Calculated properties

* Sr6RhAu3 (P2_1/c): r2SCAN meta-GGA shortest Sr–Rh bond length 2.89 Å, shortest Sr–Au bond length 3.07 Å
* Ba2H3F (Pmc2_1): r2SCAN meta-GGA me* 1.00 m₀